We ran PBEsol on a (001) slab of NiGe (nickel germanide) (around 9 Å in thickness) and found that its lattice constant a is 3.440 Å, its lattice constant b is 5.316 Å, its mean distance to the nearest neighbour is 2.332 Å and its height between the outermost atoms is 7.475 Å.
We ran rev-vdW-DF2 on a sheet of Sn3SSe5 (Cm) (1 layer) (remark: doubtful) and found that its electron affinity is 5.4 eV.
When orthorhombic CoFeB (Fmmm) is calculated with PBEsol, the energy of formation is -0.3 eV/atom.
We ran PBEsol on the monoclinic gallium oxide (110) surface (9.0 Å thick) (remark: doubtful: it includes the strain energy of another functional's geometry) and found that its surface energy is 1.6 J/m2.
We ran PBE on neutral O in an interstitial position (O_i) in orthorhombic AlCuTa2 (Pmmm) (32-atom supercell, referenced to the pure elements) (remark: doubtful: it includes the strain energy of another functional's geometry) and found that its defect formation energy is -1.6 eV.
We ran r2SCAN on the orthorhombic Cu2SrO3 (100) surface (Cmmm) (7.8 Å thick) and found that its surface energy is 1.0 J/m2.
When rhombohedral PbMgSeTe (R3m) is calculated with GLLB-SC, the calculated smallest direct gap is 1.831 eV.
When a Zr-on-Y substitution (Zr_Y) in hexagonal YSeH (P-6m2) (+0.5% biaxial strain in the (0001) plane (indexed on the ordered cell), 1 in 8) is calculated with TPSS (remark: doubtful: it includes the strain energy of another functional's geometry), the substitution energy is 2.4 eV.
We ran MACE-MPA-0 (machine-learned potential) on the orthorhombic VTa2CN2 (010) surface (Amm2) (13.4 Å thick) and found that its surface energy is 2.7 J/m2.
When a nanosheet of rhombohedral bismuth selenide (3-layer stack) is calculated with PBE+D3(BJ), the cleavage energy is 0.4 J/m2.
We ran HSE06@PBE on tetragonal NaAuF4 (sodium tetrafluoroaurate) (I4/mcm) and found that its calculated gap between filled and empty levels is 4.121 eV.
When Se2S (C2) is calculated with PBE+D3(BJ) (remark: doubtful), the mean electronic relative permittivity is 13.09 and the long-wavelength refractive index (mean over directions) is 3.618.
We ran optB88-vdW on a nanosheet of trigonal BeCl2 (beryllium chloride) (P-3m1) (2-layer stack) and found that its calculated band gap is 5.9 eV.
We ran PBEsol on the hexagonal VHfN2 (11-20) surface (P-6m2) (5.9 Å thick) (remark: doubtful: it includes the strain energy of another functional's geometry) and found that its surface energy is 2.4 J/m2.
When Sb substituting for Ta (site 1 of 5) in Ta5NbN6 (Pm) (1 in 10) is calculated with PBEsol, the density of states within about 0.4 eV of the Fermi level is 0.153 states/eV per atom.
We ran RPBE on orthorhombic ordered W0.5Mo0.5 (Cmme) and found that its density of states within about 0.4 eV of the Fermi level is 0.534 states/eV per atom.
We ran PBE0@PBE on orthorhombic BAl2P2As (Imm2) and found that its calculated band gap is 2.3 eV.
We ran PBE on the tetragonal ordered Hf0.5Ti0.5C (110) surface (P4/mmm) (6.7 Å thick) and found that its work function is 4.1 eV.
We ran HSE06@PBE on MoSeTe (P-3m1) and found that its calculated smallest direct gap is 1.769 eV.
When MgCdZr2Ni4In2 (Amm2) is calculated with r2SCAN, the calculated band gap is 0.0 eV.
We ran r2SCAN on cubic SnPdTh (F-43m) and found that its calculated smallest direct gap is 0.662 eV.
We ran PBE on a neutral Al antisite on the P site (Al_P) (site 3 of 3) in trigonal Al8P3As2Sb3 (P3m1) (48 atoms/cell) and found that its mean outward shift of the defect site's first shell of neighbours is 0.138 Å and its largest shift of a host atom is 0.140 Å.
We ran r2SCAN+rVV10 on a Cl-on-O substitution (Cl_O) in tetragonal scheelite bismuth vanadate (doped with 12.5% chlorine) (remark: doubtful: differences from other cells or methods may come from unequal k-meshes, smearings or other settings) and found that its largest spin moment on one atom is 0.678 μB.
We ran PBE on monoclinic Hf3Si3P8 (C2) and found that its calculated gap between filled and empty levels is 0.000 eV.